DFT results

The band of the twist of CH2 bonded to C and N (mixed with the wag of CH2 bonded to C and N; the higher in wavenumber of 2 such; one mode per cell) at the reacting site before the step (O)2Hf(NEtMe)2* + H2O → (O)2Hf(NEtMe)(OH)* + HNEtMe (earlier: Hf(NEtMe)4 binds at O-H and loses NEtMe as HNEtMe, then the grafted group loses NEtMe as HNEtMe to another O-H) on a-SiO2 (4.1 OH/nm²) (cell covering 1.5 square nanometres) was studied in DFT (PBEsol) (remark: such values missed their lab check in r2SCAN+rVV10; one small patch, and a learned potential made the glass), where its harmonic wavenumber equals 1289 cm-1.
The band of the Ga-O stretch of OH bonded to Ga (the higher in wavenumber of 2 such; one mode per cell) at the reacting site before the step O-H* + AlMe3 → O-AlMe2* + CH4 on a-InGaZnO4 (6.9 OH/nm²) (cell covering 1.2 square nanometres) was studied in r2SCAN+rVV10 (remark: such values missed their lab check in r2SCAN+rVV10; one small patch, and a learned potential made the glass), where its harmonic wavenumber equals 683 cm-1 and its harmonic wavenumber with D in place of H equals 669 cm-1.
Within r2SCAN+rVV10, the band of the symmetric S-O stretch of O bonded to Hf and S (mixed with the skeletal bend at S bonded to C and three O; one mode per cell) at the reacting site after the step OH* + MeSO3H → O3SMe* + H2O on hydroxylated (-111) surface of monoclinic HfO2 with 2.3 terminal OH/nm² and 2.3 bridging OH/nm² (cell covering 1.3 square nanometres) (remark: such values missed their lab check in r2SCAN+rVV10; the product may have lower forms) is found to have a harmonic wavenumber of 1032 cm-1 and a harmonic wavenumber with D in place of H of 1001 cm-1.
The band of the skeletal bend at N bonded to two C, Ir and Ti (mixed with the skeletal bend at Ti bonded to three Ir and three N; the lower in wavenumber of 2 such; 2 modes per cell) at the reacting site after the step Ti(NMe2)4 → Ti(NMe2)3* + NMe2* on clean (111) surface of iridium (cell covering 1.0 square nanometres) was studied in rev-vdW-DF2 (remark: such values missed their lab check in r2SCAN+rVV10; the product may have lower forms), where its harmonic wavenumber (intensity-weighted mean) equals 455 cm-1.
Within r2SCAN+rVV10, a gain peak (mostly the symmetric C-H stretch of CH3 bonded to C) in the infrared difference spectrum (after less before, reacting groups only, field normal to the surface, 20 cm-1 line width) of the step Ru(dmbd)(CO)3 → Ru(dmbd)(CO)2* + CO (dmbd = 2,3-dimethylbutadiene) on hydroxyl-terminated α-Al2O3(0001) (15.3 μ-OH/nm²) (cell covering 1.4 square nanometres) (remark: such values missed their lab check in r2SCAN+rVV10; the product may have lower forms) is found to have a harmonic wavenumber of 3013 cm-1.
The band of the symmetric C-H stretch of CH3 bonded to Si (3 modes per cell) at the reacting site after the step N-H* + SiMe3(NMe2) → N-SiMe3* + HNMe2 on amorphous Si3N4 surface terminated with 4.3 NH2 and 4.3 NH groups per nm² (cell covering 1.2 square nanometres) was studied in rev-vdW-DF2 (remark: such values missed their lab check in r2SCAN+rVV10; one small patch, and a learned potential made the glass; the product may have lower forms), where its harmonic wavenumber (intensity-weighted mean) equals 2921 cm-1.
The band of the symmetric Mo-O stretch of O bonded to three Mo (one mode per cell) at the reacting site after the step OH* → O* + H* (earlier: OH is adsorbed alone) on bare Mo(110) (1.1 nm² cell) was studied in r2SCAN+rVV10 (remark: such values missed their lab check in r2SCAN+rVV10; the product may have lower forms), where its harmonic wavenumber equals 541 cm-1 and its harmonic wavenumber with D in place of H equals 541 cm-1.
The Sc(Zr)–N(O) pair in monoclinic zirconium(IV) oxide (charge +4, at a 3-fold site of O, C1 symmetry, local vibrational mode: the 2nd highest of 2) was studied in HSE06 at r2SCAN's lattice (remark: its lab check passed, but had no case like this; the structure may be metastable in r2SCAN), where its harmonic wavenumber (72-site cell, one k-point) equals 984 cm-1.
The band of the symmetric Rh-C stretch of CH3 bonded to two Rh (one mode per cell) at the reacting site after the step AlMe3 → AlMe2* + Me* on clean (111) surface of rhodium (cell covering 1.0 square nanometres) was studied in DFT (PBEsol) (remark: such values missed their lab check in r2SCAN+rVV10; the product may have lower forms), where its harmonic wavenumber equals 454 cm-1.
Within r2SCAN meta-GGA, the O(i)–C(i) pair in 4H-carborundum (4H polytype, charge -1, Cs symmetry, local vibrational mode: the 5th highest of 5 found about its light atoms, in a phonon gap) (remark: its lab check passed, but had no case like this) is found to have a harmonic wavenumber of 676 cm-1, a harmonic wavenumber (¹³C in place of ¹²C at the defect's C) of 672 cm-1 and a harmonic wavenumber (¹⁸O in place of ¹⁶O at the defect's O) of 673 cm-1.
The band of the rock of CH3 bonded to C (mixed with the C-C stretch of CH3 bonded to C; rock of CH2 bonded to C and N; the higher in wavenumber of 2 such; 7 modes per cell) at the reacting site after the step Si-H* + Hf(NEt2)4 → Si-Hf(NEt2)3* + HNEt2 on hydrogen-terminated silicon (100)-(2×1) with one hydrogen atom at each end of every dimer (cell covering 1.2 square nanometres) was studied in r2SCAN+rVV10 (remark: the product may have lower forms), where its harmonic wavenumber (intensity-weighted mean) equals 1097 cm-1 and its harmonic wavenumber with D in place of H equals 903 cm-1.
The band of the Co-C stretch of C bonded to Co, O and three Ru (one mode per cell) at the reacting site after the step CoCp(CO)2 → Co(C5H5)(CO)* + CO* on clean (0001) surface of ruthenium (cell covering 1.0 square nanometres) was studied in r2SCAN+rVV10 (remark: such values missed their lab check in r2SCAN+rVV10; the product may have lower forms), where its harmonic wavenumber equals 563 cm-1 and its harmonic wavenumber with D in place of H equals 560 cm-1.
Within r2SCAN meta-GGA, B on Ga's site next to Sc on Ga's site in wurtzite GaN (space group P63mc) (charge +1, Cs symmetry, local vibrational mode: the 2nd highest of 8) is found to have a harmonic wavenumber of 939 cm-1 and a harmonic wavenumber (¹⁰B in place of ¹¹B at the defect's B) of 970 cm-1.